monolayer AgLaP₂Se₆ in the CuInP₂S₆ structure, P↓, relaxed from a polar initial configuration by r2SCAN+rVV10 (remark: another form is lower than the polar one) => in-plane lattice constant 6.704 Å